Calculated properties

We ran rev-vdW-DF2 on tetragonal SrRhGa₃ (100) (I4mm) (6.5 Å thick layer) and found that its work function is 3.77 eV.

We ran r2SCAN meta-GGA on a (100)-oriented film of VWRu (film thickness ~8 Å) and found that its work function is 3.95 eV.

When tetragonal FePd₂Cu (110) (P4/mmm) (5.8 Å thick layer) is calculated with HSE06 hybrid DFT (remark: doubtful: the cells may be in different spin or electronic states, so their differences needn't come from the stated change), the work function is 4.44 eV.

We ran DFT-LDA on a (101)-oriented film of Ti₅Sb₃ (about 7 Å thick, with hafnium in place of the outermost titanium) and found that its work function is 3.74 eV.

When tetragonal ZrPd₂Zn₂ (100) (P4/mbm) (11.0 Å thick layer) is calculated with BEEF-vdW, the work function is 4.64 eV.

When the (11-20) surface of Y2TeS (R3m) (7.9 Å film) is calculated with WC, the work function is 3.26 eV.

We ran r2SCAN+SOC on orthorhombic LaIrIn₂ (010) (Cmcm) (5.1 Å thick layer) and found that its work function is 2.93 eV.

We ran r2SCAN+SOC on hexagonal Ag₃Te (0001) (P6₃/mmc) (9.5 Å thick layer) and found that its work function is 4.23 eV.

We ran r2SCAN meta-GGA on the (110) surface of MgPtCuIn (F-43m) (9.0 Å film) (remark: doubtful) and found that its work function is 4.13 eV.

When tetragonal CeNiSb₂ (101) (P4/nmm) (11.8 Å thick layer) is calculated with HSE06 hybrid DFT, the work function is 4.53 eV.

We ran r2SCAN meta-GGA on rhombohedral Ru₆Pt (0001) (R-3m) (15.4 Å thick layer) and found that its work function is 5.07 eV.

We ran HSE06 hybrid DFT on monoclinic Sc₅CO₅ (100) (C2/m) (4.7 Å thick layer) and found that its work function is 2.12 eV.

When the (10-11) surface of Ir3Co2 (R-3m) (6.9 Å film) is calculated with DFT (PBEsol), the work function is 5.07 eV.

When the (100) surface of Au2In2Bi (Cmc21) (8.6 Å film) is calculated with PBEsol+D3(BJ), the work function is 4.22 eV.

We ran vdW-DF-C09 on cubic Rh₂NiGe (110) (Fm-3m) (8.3 Å thick layer) and found that its work function is 4.84 eV.

We ran DFT (PBEsol) on the (110) surface of Ti5Zn4Al (P4/mmm) (4.0 Å film) and found that its work function is 3.95 eV.

We ran DFT (PBEsol) on tetragonal Mg₅Pd (101) (P4/mmm) (12.4 Å thick layer) and found that its work function is 3.57 eV.

We ran r2SCAN meta-GGA on monoclinic OsRuP₄ (110) (P2/m) (12.6 Å thick layer) and found that its work function is 5.01 eV.

We ran r2SCAN+rVV10 on the (010) surface of ZrIrGa2 (Cmcm) (9.7 Å film) and found that its work function is 3.96 eV.

When cubic V₃Ir (110) (Fm-3m) (10.5 Å thick layer) is calculated with r2SCAN+rVV10, the work function is 4.91 eV.

We ran DFT (PBEsol) on a (001)-oriented film of SrCuSn₂ (about 9 Å thick, with germanium in place of the outermost tin) and found that its work function is 3.88 eV.

When monoclinic Hf₂Mo₂C₃ (001) (C2/m) (15.6 Å thick layer) is calculated with vdW-DF3-opt2, the work function is 4.29 eV.

We ran DFT (PBEsol) on orthorhombic Hf₆Fe₅Ni (001) (Immm) (13.2 Å thick layer) and found that its work function is 4.29 eV.

When monoclinic CoCu₂ (110) (P2/m) (8.5 Å thick layer) is calculated with DFT (PBEsol), the work function is 4.68 eV.